Calculated properties

Compound & Symmetry & Functional & D$_{calc}$ [g/cm³] & Signed distance to the hull of all other phases (positive above) [meV/atom] & Cohesive energy [eV per atom] \\
\hline
Ca3WO6 & P21/c & r2SCAN & 5.18 & 9 & 6.18 \\